Simulation summary

| compound | space group | case | theory | ¹⁷O A-tensor eigenvalue of smallest magnitude [MHz] | principal component of A(¹⁷O) with the second-largest magnitude [MHz] | ¹⁷O principal hyperfine coupling constant (largest in magnitude) [MHz] | core-polarisation term of the isotropic ¹⁷O HFCC [MHz] |
|---|---|---|---|---|---|---|---|
| monoclinic HfO2 | P21/c | F on O's site next to Si on Hf's site, charge 0, spin 1/2, on the O site with 3 Hf at a mean 2.08 Å, about C1 symmetry, nucleus: O with 1 Si at 1.68 Å and 2 Hf at 2.10 to 2.18 Å, 1.68 Å from the atom with the most spin | HSE06 | -38.7 | -39.3 | -62.9 | 5.51 |